First-principles data

Y incorporated on the In sublattice (Y$_\text{In}$) in bixbyite indium sesquioxide (#206) (on the In site with 6 O neighbours at a mean 2.19 Å, net spin 1 μB at charge +1 and 0 μB at charge 0) was studied in HISS (remark: such barriers missed their lab check, and real ones can be far lower), where its electron capture barrier E$_b$ (classical, CCD, initial charge state q = +1) equals 0.40 eV.
the CH$_3$C(CH$_2$)NC(CH$_2$)NC(CH$_2$)CH$_3$* → CH$_3$C(CH)NC(CH$_2$)NC(CH$_2$)CH$_3$* + H* step on the (001) face of Al/Cu-terminated η2-CuAl, indexed with b < c < a was studied in optB88-vdW//rev-vdW-DF2 (remark: not checked against measurements), where its reaction energy with each species adsorbed separately equals -0.01 eV.
the Al(C$_2$H$_5$)–Br bond-breaking step Al(C$_2$H$_5$)Br* → Al(C$_2$H$_5$)* + Br* on Al-terminated D023-ZrAl$_3$(110) was studied in harmonic transition-state theory on RPBE//rev-vdW-DF2, where its log10(k$_1$/s⁻¹), forward step, T = 200 °C equals 11.9, its log10(k$_1$/s⁻¹), forward step, T = 300 °C equals 12.0, its log10(k$_1$/s⁻¹), forward step, T = 400 °C equals 12.1 and its 300 °C reverse rate constant per site at unit coverages, log10(k/s⁻¹) equals 10.5.
Within r2SCAN meta-GGA, a Si dangling bond (backed by three O) near the interface of SiO2 on Si(001) (model 2) (2.6 Å into the amorphous SiO2 from interface 1, total charge 0, reaction: Si-Cl + H2O → Si-OH + HCl) (remark: one path at one site in one model; only H's modes are counted, with one too many at the saddle; not checked against measurements) is found to have a ΔE$_{ZPE}$‡ (forward, H) of -0.003 eV, a change in forward barrier height due to zero-point energy, deuterated of -0.002 eV, a zero-point shift of the backward barrier, protium of 0.105 eV, a zero-point vibrational energy correction to the reverse activation barrier, deuterium isotope of 0.074 eV, a ΔE$_{ZPE}$ (reaction, H) of -0.108 eV and a zero-point energy correction to the reaction energy, with deuterium of -0.076 eV.
An O atom (bonded to 3 Cu of the surface) of the adsorbed product of the step MoO2Cl2 → MoOCl2* + O* on uncovered (111) face of copper (coverage 1.14 per nm²) was studied in r²SCAN on r²SCAN+rVV10 geometries (remark: not fully relaxed in its magnetic state; the product may have lower forms), where its atoms-in-molecules (AIM) charge on O in the ground state equals -0.97 e, its Bader charge on O in the core-hole state, including the charge of the hole equals -0.72 e and its adsorbate's uptake of Bader electrons in response to core ionisation (overstates the charge transfer) equals 0.79.
diffusion of subsurface O toward the Si-terminated ZrSi$_2$(021) surface (axes c < a < b, the most weakly bound atom of an adsorbed layer of 4.9 O atoms/nm² (3 per cell), with the others left on the surface, from its most stable site up to 2.58 Å deep to that on the surface) was studied in rev-vdW-DF2 (remark: not checked against measurements), where its overall electronic energy barrier (w/o ZPVE) equals 0.69 eV, its shift in activation energy due to zero-point vibrations equals -0.03 eV and its pre-exponential factor at 300 °C equals 7e+12 s⁻¹.
An O atom (neighbours Zn at 1.95 Å (which has 4 O), Ga at 1.95 Å (4 O), Zn at 1.97 Å (4 O), Ga at 2.03 Å (4 O); 2.38 Å from the defect) at an O vacancy holding one H (charge -1; as H on metal; the missing O was bonded to 2 Ga and 1 Zn; nearest metals Ga at 1.4 Å, Zn at 1.9 Å, Ga at 2.3 Å, Ga at 3.0 Å and Zn at 3.4 Å) in amorphous InGaZnO$_4$ was studied in r2SCAN meta-GGA (remark: such values missed their lab check; a learned potential made the glass; it may ionize in a larger cell; metals trap two of the electrons, and in HSE06 such forms are almost never as stable as charge +1), where its ¹⁷O NMR quadrupolar coupling parameter C_Q equals 2.24 MHz and its asymmetry η$_Q$ of the quadrupole coupling tensor equals 0.51.
Within PBEsol on HSE06 geometries, Ir in an interstitial position (Ir$_\text{i}$) in α-aluminium oxide (charge +2, spin 1/2, about Ci symmetry, nucleus: Al with 6 O at 1.81 to 1.99 Å, 3.75 Å from the atom with the most spin, mean of 2 alike) (remark: the isotropic part lacks core polarization) is found to have a ²⁷Al isotropic hyperfine coupling constant of 13.4 MHz and a ²⁷Al anisotropic hyperfine constant b (A∥ = a + 2b) of 1.45 MHz.
Within r²SCAN+rVV10, the ligand transfer F* + AlCl2(CH3) → Cl* + AlFCl(CH3), which hands Cl to a top Al atom (originally bonded to 4 F and 2 O) on amorphous AlOF (1.39 nm² cell) (remark: not checked against measurements; one site of one small amorphous model; the starting site has a lower form) is found to have an adsorption energy E$_{ads}$ prior to reaction, with negative values for exothermic adsorption of -1.74 eV, an energy change of reaction, separated reactants to products after desorption of 0.09 eV, a reaction energy with products still adsorbed, relative to the separated reactants of -1.49 eV and a product desorption energy of 1.58 eV.
Within r²SCAN+rVV10, a 2-atom Nb cluster on CH$_3$-terminated Si(111), with one CH$_3$ per top-layer Si atom (remark: this method missed its lab check; reactions weren't searched for, so a lower one may exist) is found to have an energy difference E(surface bonds broken) − E(lowest intact form) of -3.70 eV.
the acid dissociation [Fe(C$_2$H$_7$O$_7$P$_2$)(H$_2$O)$_5$]⁺(aq) ⇌ [Fe(C$_2$H$_6$O$_7$P$_2$)(H$_2$O)$_4$](aq) + H$_2$O + H⁺(aq) (ligand, in any protonation state: 1-hydroxyethane-1,1-diphosphonate) was studied in PBE0-D3(BJ)/SMD//B3LYP-D4 with 12 explicit outer waters (remark: the same calculation in ωB97M-V/SMD missed its lab check; the method's mean absolute error on like measurements is 2.2 log units), where its acid ionization constant (pK_a) at 25 °C equals 0.3.
Within r2SCAN meta-GGA, H interstitial in amorphous In-W-O (In:W = 14:1) (156-atom sample no. 4) (remark: a learned potential made the glass; the activation energy is too high, to judge by measurements on In-Ga-Zn oxides) is found to have an E$_m$ (long-range, from the deepest site), q = +1 of 1.20 eV.
Within HISS, As incorporated on the O sublattice (As$_\text{O}$) in monoclinic zirconium oxide (on the O site with 4 Zr neighbours at a mean 2.21 Å, net spin 1 μB at charge +4 and 0 μB at charge +3) (remark: it has rearranged away from the named sites; one charge is never the lowest (negative U); the host also self-traps holes; such values missed their lab check) is found to have a full width at half maximum of the emission band at 0 K for hole capture at charge +3 of 0.51 eV.
The vacancy-N pair (V$_\text{O}$–N$_\text{O}$) in monoclinic hafnium dioxide (#14) (on the O site with 4 Hf neighbours at a mean 2.20 Å and the O site with 3 Hf neighbours at a mean 2.08 Å, net spin 1 μB at charge 0 and 0 μB at charge -1, in a metastable form at charge -1) was studied in HISS (remark: such barriers missed their lab check, and real ones can be far lower), where its electron capture barrier E$_b$ (classical, CCD, initial charge state q = 0) equals 0.04 eV and its activation barrier for capture of an electron at charge 0, Marcus model equals 0.03 eV.
Within transition-state theory on rev-vdW-DF2//r²SCAN+rVV10, the reaction N-Zr(NEtMe)3* + NH3 + NH3 → N-Zr(NH2)(NEtMe)2* + HNEtMe + NH3 (co-reactant's ligand exchange; following N-H* + Zr(NEtMe)4 → N-Zr(NEtMe)3* + HNEtMe; the grafted Zr is bonded to one NH and one NH2 of the surface) on β-Si$_3$N$_4$(0001) with NH$_2$ at 6.0 × 10¹⁴ cm⁻² and NH at 6.0 × 10¹⁴ cm⁻² (1.50 nm² cell) (remark: r2SCAN+rVV10 missed its lab check on barriers; a higher saddle may lie on the way) is found to have a lg(k/s⁻¹) for passage over the barrier from the adsorbed state at 100 °C of -2.7, a lg(k/s⁻¹) for passage over the barrier from the adsorbed state at 200 °C of 0.3, a lg(k/s⁻¹) for passage over the barrier from the adsorbed state at 300 °C of 2.2 and a lg(k/s⁻¹) for passage over the barrier from the adsorbed state at 400 °C of 3.6.
Sn incorporated on the Pb sublattice (Sn$_\text{Pb}$) in PbZrO$_3$ (lead zirconium oxide) (#55) (on the 4g site with 4 O neighbours at a mean 2.50 Å, with the pure elements as reservoirs) was studied in HSE06 hybrid DFT (remark: not checked against measurements), where its formation energy E$_f$ of the defect with charge -4 for a Fermi level at the top of the valence band equals 14.69 eV.
Within r2SCAN meta-GGA, P substituting for Al at the coincidence interface of RuAl(110) with N-terminated TiN(111) (one solute atom per 1.64 nm², matched at 13:21 surface cells, rotated by 11.3°, TiN strained by 1.7% and -1.2%) (remark: not checked against measurements; an idealized interface, with no sites tried inside the TiN; the host has moments that may be an artifact) is found to have a ΔE$_{FS}$ of a substitutional solute, bulk RuAl site to RuAl fracture surface (negative if bound) of -0.64 eV.
Within rev-vdW-DF2//r²SCAN+rVV10, the reaction La(C2H5)* + 2 Cl* → La vacancy + LaCl2(C2H5)(g) at a top La atom (originally bonded to 8 Cl) on LaCl3(10-10) (1.96 nm² cell) (remark: not checked against measurements) is found to have a desorption energy of the etching product of 4.27 eV.
Within DFT (PBEsol), V migration by the vacancy mechanism in rock-salt TiN (Fm-3m) (path: the lowest for long-range travel, on Ti's site, paired with a vacancy of Ti) (remark: a rival form or path lies close; not checked against measurements) is found to have a migration volume (positive if pressure raises the barrier) of 6.4 Å^3, a biaxial strain sensitivity of the activation energy for migration, (001) plane, tension positive, signed minimum over orientations of -301 meV/%, a maximum ∂E$_m$/∂ε$_{biax}$ over orientations, (001) plane, tensile strain positive of -139 meV/%, a lower limit over orientations of the slope of hopping barrier versus tensile strain, uniaxial loading along [100] of -125 meV/% and a maximum strain derivative of the migration barrier over orientations, uniaxial stress along [100] (tensile strain positive) of 10 meV/%.
Within TASK, N vacancy close to the Si(111)/Si$_3$N$_4$ interface (5.4 Å into the amorphous Si3N4 from interface 1, at a site bonded to 3 Si) (remark: one site in one model; shallow levels aren't counted; the defect moves or rebonds away from this site) is found to have a thermodynamically stable charge state with the Fermi level at the Si valence band maximum of 1 e and a stable charge state with the Fermi level at the conduction band minimum of Si of -1 e.
Within HSE06 hybrid DFT, the H-P pair (H$_\text{i}$–P$_\text{Si}$) in HfSiO$_4$ (hafnium(IV) silicate) (#141) (charge -1, spin 1/2, about C1 symmetry, nucleus: O with 1 P at 1.70 Å and 2 Hf at 2.10 to 2.11 Å, 1.7 Å from the atom with the most spin) (remark: this charge is never the stable one) is found to have a smallest-magnitude principal value of the ¹⁷O hyperfine tensor of -20.4 MHz, an oxygen-17 hyperfine interaction tensor eigenvalue with the middle absolute value of -20.9 MHz, a principal component of A(¹⁷O) with the largest absolute value of -52.6 MHz and a core spin-polarisation contribution to A$_{iso}$(¹⁷O) of 7.88 MHz.
the gas-phase oxidative-addition pathway from RhCl(PF3) + SiHCl3 to RhH(SiCl3)Cl(PF3) was studied in ωB97X-D3(BJ), where its TS entropy for step 2 of 2 at 298 K and 1 bar relative to the separated reactants, triplet path equals -161.6 J/(mol K) and its zero-point contribution to the transition-state enthalpy relative to the separated reactants, triplet path, step 2 of 2 equals -6.3 kJ mol⁻¹.
the aqueous equilibrium [Zr(OH)4(H2O)2] + C6H9NO6 ⇌ [Zr(C6H6NO6)(OH)(H2O)3] + 2 H2O (ligand, in any protonation state: nitrilotriacetate) was studied in ωB97M-V/SMD//B3LYP-D4 with no outer waters (remark: not checked against measurements, and ωB97M-V/SMD's mean absolute error on binding constants is 9.3 log units), where its logarithm of the equilibrium constant (log_10 K) at 25 °C equals 22.1 and its ΔG°_rxn(25 °C) equals -126.3 kJ mol⁻¹.
Within r2SCAN meta-GGA, a Zn atom (bonded to 4 O; 2.61 Å from the defect) at interstitial H (charge +1; as a hydroxyl; nearest metals Zn at 2.4 Å, Zn at 2.5 Å, Zn at 2.6 Å, In at 2.7 Å and Zn at 3.0 Å) in amorphous indium-zinc oxide (1:2 In:Zn) (remark: such values missed their lab check; a learned potential made the glass) is found to have a nuclear quadrupole coupling constant C_Q of ⁶⁷Zn of 23.3 MHz and an asymmetry η$_Q$ of the quadrupole coupling tensor of 0.47.